## H-containing amorphous SiOCN (11 at.% H, simulated as Si40O40N18C10H14), one Kr atom, at one cell's lowest site, centred 2.87 Å from the nearest atom of the undisturbed glass, closest contact Kr to H 2.88 Å
rev-vdW-DF2 on r²SCAN+rVV10 geometries results
remark: not checked against measurements; the glass is a bond-switching model
solution energy E_sol (gas-phase reference, negative = bound): -0.35 eV

## freestanding (111)-oriented monoclinic HfO2 (P21/c) thin film with a thickness of 5 cation layers, with 3 NH3 taken up on each face per 49 Å² cell
r²SCAN+rVV10 results
remark: not checked against measurements
percent change in the distance between cation planes 1 and 2 with respect to the bulk (counting inward from each surface and averaging the two): 0.0 %
percent change in the distance between cation planes 2 and 3 with respect to the bulk (counting inward from each surface and averaging the two): 0.2 %

## PhSH adsorbed on hydroxylated monoclinic ZrO2(-111), with 4.5 bridging OH per nm², coverage 0.75 per nm², reacted: split into C6H5S (on Zr) and H (on O), 1 S-H bond opened
RPBE-D3//r²SCAN+rVV10 results
remark: not checked against measurements; other products may be lower
reactive chemisorption energy, gas-phase reference (negative = exothermic): -1.39 eV

## Os (P63/mmc), freestanding [2-1-10]-oriented nanowire, 2.12 nm in diameter,, 69 atoms per repeat
PBEsol on rescaled r²SCAN geometries results
remark: this method missed its lab check on elements' work functions
electron work function: 5.22 eV

## a-InGaZnO (In:Ga:Zn = 10:1:1), O atom (neighbours In at 2.05 Å (which has 3 O), In at 2.08 Å (6 O), In at 2.15 Å (5 O); 4.97 Å from the defect) at an O vacancy holding one H (charge 0; as H on metal; the missing O was bonded to 3 In; nearest metals In at 2.1 Å, In at 2.1 Å, In at 3.1 Å, In at 3.7 Å and Ga at 3.7 Å)
DFT (r2SCAN) results
remark: not checked against measurements; a learned potential made the glass; it may ionize in a larger cell; this form is never the stable one in HSE06
isotropic ¹⁷O hyperfine constant a_iso: -60.7 MHz
principal ¹⁷O HFCC (smallest in magnitude): -53.7 MHz
intermediate-magnitude principal component of the oxygen-17 hyperfine interaction: -53.9 MHz
principal ¹⁷O hyperfine coupling constant of largest magnitude: -74.5 MHz

## reaction Ru(PF3)5(g) + 15/2 CH3OH(g) → Ru(s) + 15/2 CO(g) + 5 PH3(g) + 15 HF(g)
ωB97M(2) with measured sublimation enthalpies results
remark: the same calculation in ωB97M-V missed its lab check
reaction enthalpy at 298 K: 17.26 eV

## gas-phase reaction MoHBr4 → MoBr3 + HBr
ωB97M(2)//PBE0-D3(BJ) results
remark: not checked against measurements; the products need a change of spin
enthalpy of activation, ΔH‡, at T = 298 K for one step: 109.4 kJ/mol

## amorphous Ga-Zn oxide (Ga:Zn = 1:1), O atom (bonded to 1 Ga and 2 Zn at 1.76 to 1.97 Å), defect-free, quenched sample 2
LAK on r²SCAN geometries results
remark: such values missed their lab check; a learned potential made the glass
electric quadrupole coupling constant C_Q of the O-17 nucleus: 3.95 MHz

## gaseous SiMe⁻, triplet, anion of: methylsilicon
ωB97X-D3(BJ) results
Hirshfeld atomic charge of Si: -0.67 e
Hirshfeld fragment charge of the CH3 ligand: -0.33 e
Hirshfeld spin density on Si: 1.80
spin population on the CH₃ ligand from Hirshfeld analysis: 0.20

## pyrite-type CuS2, r2SCAN structure
hybrid DFT (HSE06) results
v_F (Fermi-surface average): 6.22 ×10⁵ m/s

## NiCp adsorbed on Al/Ni-terminated NiAl(110) precovered with 12.2 Al per nm², 1.64 nm² cell
rev-vdW-DF2 results
remark: this method missed its lab check on clean surfaces; the clean surface's cell may differ in width; it binds differently on the clean surface
change in adsorption energy relative to the clean surface (positive = weaker binding): -0.89 eV

## H-terminated Si(001)-(2×1), reaction SnCl4(g) + H* → SnCl3* + HCl(g) (exchange with a surface group; the two bonds swap partners) at a surface Ge atom next to Si, 2.36 nm² cell
ωB97M-V//r²SCAN+rVV10 results
remark: not checked against measurements; a lower path may exist
activation energy from the adsorbed state: 1.61 eV
transition-state energy relative to the separated reactants: 1.13 eV
reverse barrier from the adsorbed products: 1.97 eV
overall reaction barrier, maximum energy rise from any state to a subsequent state, including product desorption: 1.61 eV

## zincblende InP (F-43m), interstitial H atom paired with a P-site vacancy, in its lowest form at each charge
hybrid DFT (HSE06) results
remark: it may have changed its form
strain-induced change in formation energy of the defect in charge state +2 with the Fermi level at the valence band maximum, most favourable orientation, (001) biaxial strain of -2%: 150 meV

## otherwise H-covered Si(001)-2×1, with one Sb atom just under the site, reaction Si2H6(g) → SiH3* + SiH3* (dissociative adsorption) at the two atoms of one dimer (bare Si and bare Si), 2.36 nm² cell
rev-vdW-DF2//r²SCAN+rVV10 results
remark: r2SCAN+rVV10 missed its lab check on barriers; a lower path may exist
activation energy from the adsorbed state: 1.32 eV
transition-state energy relative to the separated reactants: 0.89 eV
activation energy of the reverse reaction: 2.54 eV
effective energy barrier (largest climb from any state to any later state on the path): 1.32 eV

## CaF2 (Fm-3m), interstitial H atom paired with O substituting for F, in its lowest form at each charge
hybrid DFT (HSE06) results
remark: the pair may not be bound; not checked against measurements
formation enthalpy change ΔH_f of the defect (q = +2, E_F = E_VBM) at -1.5% hydrostatic volumetric strain: 137 meV
formation enthalpy change ΔH_f of the defect (q = +2, E_F = E_VBM) at +1.5% hydrostatic volumetric strain: -138 meV
strain-induced change in formation energy of the defect in charge state +2 with the Fermi level at the valence band maximum, most favourable orientation, (001) biaxial strain of -2%: 347 meV
strain-induced change in formation energy of the defect in charge state +2 with the Fermi level at the valence band maximum, most favourable orientation, (001) biaxial strain of +2%: -117 meV
change in defect formation energy at -1% strain under uniaxial stress along [110] for charge state +2, most favorable orientation, Fermi level at the VBM: 36 meV
change in defect formation energy at +1% strain under uniaxial stress along [110] for charge state +2, most favorable orientation, Fermi level at the VBM: -32 meV

## SiO2 on relaxed Si0.5Ge0.5(001), mean line of the regular Si atoms inside the amorphous SiO2 in a stack
PBEsol ΔSCF on HSE06 geometries results
remark: one small model of the interface; the alloy is an ordered stand-in; includes this model's interface dipole
Si 2p binding energy relative to the Si0.5Ge0.5 VBM, calibrated to one measured peak: 103.89 eV